Calculations on Y3CoNi8 (R-3m) with r2SCAN (remark: the magnetic order is undecided) yield a site magnetic moment (max.) of 1.39 μB, a μ$_{0M}$ of 0.19 T, an absolute DOS spin polarization at E$_F$ of 46 % and an energetic preference for ferromagnetism over the lowest-lying alternative ordering of 3 meV per magnetic atom. Calculations on K$_2$FeZrSe$_4$ (#10) with r2SCAN yield a site magnetic moment (max.) of 3.51 μB, a μ$_{0M}$ of 0.00 T and an energetic preference for ferromagnetism over the lowest-lying alternative ordering of -17 meV per magnetic atom. With r2SCAN, we obtain for CoMn5N4 (P4/mmm) a site magnetic moment (max.) of 3.39 μB, a μ$_{0M}$ of 0.22 T, an absolute DOS spin polarization at E$_F$ of 5 % and an energetic preference for ferromagnetism over the lowest-lying alternative ordering of -152 meV per magnetic atom. Calculations on lithium vanadyl phosphate (#1) with r2SCAN+U+rVV10 (remark: the magnetic order is undecided) yield a site magnetic moment (max.) of 0.74 μB, a μ$_{0M}$ of 0.00 T and an energetic preference for ferromagnetism over the lowest-lying alternative ordering of 0.0 meV per magnetic atom. Calculations on copper(II) chromate (#63) with r2SCAN+rVV10 yield a site magnetic moment (max.) of 0.68 μB, a μ$_{0M}$ of 0.00 T and an energetic preference for ferromagnetism over the lowest-lying alternative ordering of -6 meV per magnetic atom. With r2SCAN, we obtain for GdMn$_2$H$_6$ (#216) a site magnetic moment (max.) of 6.89 μB, a μ$_{0M}$ of 0.00 T and an energetic preference for ferromagnetism over the lowest-lying alternative ordering of -17 meV per magnetic atom. With r2SCAN, we obtain for Na$_3$Mn$_4$O$_8$ (#12) a site magnetic moment (max.) of 3.28 μB and a μ$_{0M}$ of 0.50 T. Calculations on Na3Fe2O5 (P21) with r2SCAN+U yield a site magnetic moment (max.) of 3.45 μB, a μ$_{0M}$ of 0.00 T and an energetic preference for ferromagnetism over the lowest-lying alternative ordering of -89 meV per magnetic atom. With r2SCAN+U, we obtain for CoMnF$_4$ (#8) a site magnetic moment (max.) of 4.25 μB, a μ$_{0M}$ of 0.00 T and an energetic preference for ferromagnetism over the lowest-lying alternative ordering of -12.2 meV per magnetic atom. Calculations on Sr$_2$Rh$_3$Ag (#166) with PBEsol (remark: the magnetic order is undecided) yield a site magnetic moment (max.) of 0.19 μB, a μ$_{0M}$ of 0.00 T, an absolute DOS spin polarization at E$_F$ of 0.0 % and an energetic preference for ferromagnetism over the lowest-lying alternative ordering of -2 meV per magnetic atom. With r2SCAN, we obtain for Ce$_2$Ru$_9$Zn$_8$ (#166) a site magnetic moment (max.) of 0.97 μB, a μ$_{0M}$ of 0.23 T and an absolute DOS spin polarization at E$_F$ of 21 %. Calculations on Cs$_4$Rb$_3$GdO$_5$ (#146) with PBE yield a site magnetic moment (max.) of 6.74 μB, a μ$_{0M}$ of 0.20 T and an energetic preference for ferromagnetism over the lowest-lying alternative ordering of 0.0 meV per magnetic atom. Calculations on CeNi$_2$B$_2$N (#139) with r2SCAN yield a site magnetic moment (max.) of 0.40 μB, a μ$_{0M}$ of 0.07 T, an absolute DOS spin polarization at E$_F$ of 9 % and an energetic preference for ferromagnetism over the lowest-lying alternative ordering of 9 meV per magnetic atom. With r2SCAN+U, we obtain for Au$_3$Cr$_2$F$_{12}$ (#162) a site magnetic moment (max.) of 2.34 μB, a μ$_{0M}$ of 0.10 T and an energetic preference for ferromagnetism over the lowest-lying alternative ordering of -56 meV per magnetic atom. With r2SCAN+U, we obtain for Li$_2$CaCr$_2$F$_8$ (#89) a site magnetic moment (max.) of 2.78 μB, a μ$_{0M}$ of 0.00 T and an energetic preference for ferromagnetism over the lowest-lying alternative ordering of -379.7 meV per magnetic atom. With r2SCAN+rVV10, we obtain for TiPdAs (#189) a site magnetic moment (max.) of 0.77 μB, a μ$_{0M}$ of 0.00 T, an absolute DOS spin polarization at E$_F$ of 0.0 % and an energetic preference for ferromagnetism over the lowest-lying alternative ordering of -31 meV per magnetic atom.